DFT results

orthorhombic Ir3RuRh6Ni2Al12 (Fmm2, No. 42) | PBE | average DOS within approximately ±0.4 eV of the Fermi level: 0.334 states/eV per atom | excess enthalpy over a mechanical mixture of Pmmm Ru2Rh3NiAl6 and Pmmm Ir2Rh3NiAl6: -8.610 meV per atom
monoclinic ScAlO3 (100) surface (C2/m, No. 12), film 18.5 angstroms in thickness | PBEsol | ionization potential: 6.5 eV
PdPtTe2 (C2/m), (001) surface, 6.8 Å film | PBE | mean nearest-neighbour distance: 2.584 Å | vertical distance between the film's topmost and bottommost nuclei: 5.343 Å | shortest nearest-neighbor distance: 2.581 Å
rhombohedral Mg6ZnS7 (R-3m, No. 166), Al_{Mg} (site 2 of 3), 5.56% Al-doped | PBEsol (remark: doubtful) | total spin magnetic moment of the cell: 0.167 μ_B | maximum atom-resolved spin moment: 0.023 μ_B
trigonal AuCoAs2 (P-3m1, No. 164), neutral Au_{Co}, 36-atom supercell | PBE | mean radial displacement of the defect's first coordination shell (positive outward): 0.165 Å | largest atomic shift in the host crystal: 0.199 Å
trigonal GaP (P3m1, No. 156), Ge_{Ga}, 1 in every 18 substituted | r²SCAN (remark: doubtful: it includes the strain energy of another functional's geometry) | ΔE_sub: 1.8 eV
tetragonal MgFe2O3 (001) surface (I4/mmm, No. 139), film 19.3 angstroms in thickness | PBEsol | magnetization M: 1.3 μB/atom
NiAs-type CrTe (10-10) surface, film 3.5 angstroms in thickness | PBEsol | magnetization M: 2.0 μB/atom